- C12H12Br4O2 (C2/c): r2SCAN+rVV10 nearest-neighbour C–H distance 1.08 Å, shortest C–C distance 1.38 Å, nearest-neighbour C–O distance 1.42 Å, nearest-neighbour C–Br distance 1.90 Å
- triclinic Ca₃B₆O₁₁(OH)₂ (P1̄, #2): r²SCAN nearest-neighbour H–O distance 0.97 Å, nearest-neighbour B–O distance 1.34 Å, nearest-neighbour Ca–O distance 2.28 Å
- monoclinic Mo₄Rh₃Ir₂ (C2/m, #12): r²SCAN nearest-neighbour Mo–Rh distance 2.69 Å, nearest-neighbour Mo–Ir distance 2.70 Å
- monoclinic Sr₃In₇Ga₄ (C2/m, #12): r²SCAN nearest-neighbour In–Ga distance 2.75 Å, nearest-neighbour Sr–Ga distance 3.36 Å
- rhombohedral vanadium aluminum carbide (V₂AlC) (R3̄m, #166): r²SCAN nearest-neighbour V–C distance 2.01 Å, nearest-neighbour V–Al distance 2.78 Å
- hexagonal La₃Rh₂AgIn₃ (P6̄2m, #189): r²SCAN nearest-neighbour Ag–In distance 2.87 Å, nearest-neighbour Rh–In distance 2.92 Å, nearest-neighbour La–Rh distance 3.12 Å
- MnNi3Zn2 (P4/mmm): r²SCAN nearest-neighbour Ni–Zn distance 2.48 Å, nearest-neighbour Mn–Ni distance 2.50 Å
- orthorhombic Tm₂YbS₄ (Pnma, #62): r²SCAN nearest-neighbour Tm–S distance 2.67 Å, nearest-neighbour Yb–S distance 2.82 Å
- orthorhombic AgZn₄ (Immm, #71): r²SCAN shortest Zn–Zn distance 2.66 Å, nearest-neighbour Ag–Zn distance 2.75 Å
- orthorhombic Co₃Ga (Pmmn, #59): r²SCAN shortest Co–Co distance 2.44 Å, nearest-neighbour Co–Ga distance 2.48 Å
- tetragonal Cr₂TiO₄ (I4₁/amd, #141): r2SCAN+U nearest-neighbour Ti–O distance 1.83 Å, nearest-neighbour Cr–O distance 2.01 Å
- hexagonal Ca₂SnBi₂ (P6₃/mmc, #194): r2SCAN+rVV10 nearest-neighbour Sn–Bi distance 2.98 Å, nearest-neighbour Ca–Bi distance 3.29 Å
- monoclinic Nb₄W₂Ga₃C₃ (C2/c, #15): r²SCAN nearest-neighbour W–C distance 2.10 Å, nearest-neighbour Nb–C distance 2.18 Å, nearest-neighbour W–Ga distance 2.75 Å
- monoclinic La₆SbSe₂S₃ (C2/m, #12): r2SCAN+rVV10 nearest-neighbour La–S distance 2.92 Å, nearest-neighbour La–Se distance 3.07 Å, nearest-neighbour La–Sb distance 3.14 Å
- Fr2PtSb2 (Cmcm): r2SCAN+rVV10 nearest-neighbour Pt–Sb distance 2.66 Å, nearest-neighbour Fr–Pt distance 3.48 Å, nearest-neighbour Fr–Sb distance 3.88 Å
- monoclinic VP₂O₇ (P2₁/c, #14): r2SCAN+U nearest-neighbour P–O distance 1.50 Å, nearest-neighbour V–O distance 1.84 Å